Computed values

[RPBE] cubic Cs3Sb (Fm-3m), ε = +2.4% along [110], all other strain components zero (remark: doubtful): harmonic mean of the directional hole effective masses = 0.778 mₑ
[DFT (PBEsol)] ordered Sn0.25Si0.75O2 (Immm), (001) in-plane biaxial strain of -1%: harmonic mean of the directional hole effective masses = 1.377 mₑ
[DFT (PBEsol)] calcium magnesium hydride (CaMg3H8) (Immm), under 6 GPa: harmonic mean of the directional hole effective masses = 0.753 mₑ
[DFT (r2SCAN)] potassium tantalum niobium oxide (K3TaNb2O9) (Cm), (001) in-plane biaxial strain of +3% (remark: doubtful): harmonic mean of the directional hole effective masses = 1.645 mₑ
[DFT (r2SCAN)] Cu3NbSe2S2 (Cmm2), +1% biaxial strain in the (001) plane: harmonic mean of the directional hole effective masses = 0.707 mₑ, ΔE vs. the undeformed cell = 1.191 meV/atom, average in-plane stress (tensile positive) = 1.024 GPa
[DFT (PBEsol)] MgCu2SiSe4 (Pmn21), -4.5% uniaxial strain along [100]: harmonic mean of the directional hole effective masses = 0.370 mₑ, ΔE vs. the undeformed cell = 9.364 meV/atom, σ (uniaxial, tension positive) = -2.977 GPa
[mBJ] mercury indium gallium telluride (HgInGaTe4) (Aem2) (remark: doubtful): harmonic mean of the directional hole effective masses = 0.475 mₑ
[vdW-DF-C09] barium lanthanum bismuth chloride (BaLaBiCl8) (C2), under uniaxial strain of +1% in the [010] direction: harmonic mean of the directional hole effective masses = 1.645 mₑ
[DFT-LDA] gallium aluminum oxide (GaAlO3) (Cm): harmonic mean of the directional hole effective masses = 3.485 mₑ
[WC] PbZn2S2Se (P3m1), constrained to the HgZn2S2Se lattice: harmonic mean of the directional hole effective masses = 0.865 mₑ
[DFT (PBEsol)] magnesium lanthanum lutetium oxide (MgLaLuO4) (I4mm), under 1.5 GPa (remark: doubtful): harmonic mean of the directional hole effective masses = 2.171 mₑ
[DFT (PBE)] In2GeSiO7 (Cm) (remark: doubtful): harmonic mean of the directional hole effective masses = 1.697 mₑ
[PBE+SOC] lead zinc sulfide (PbZnS2) (R-3m) (remark: doubtful: the gap is so narrow that the bands may be inverted): harmonic mean of the directional hole effective masses = 0.254 mₑ
[mBJ] thortveitite-type In2Si2O7, (001) in-plane biaxial strain of +1% (remark: doubtful): harmonic mean of the directional hole effective masses = 2.721 mₑ
[DFT-LDA] gallium telluride (GaTe), two-dimensional (2D) nanosheet (remark: doubtful): harmonic mean of the directional hole effective masses = 2.187 mₑ
[DFT (PBEsol)] GeSi2N4 (P21/m), (001) in-plane biaxial strain of +1%: harmonic mean of the directional hole effective masses = 1.089 mₑ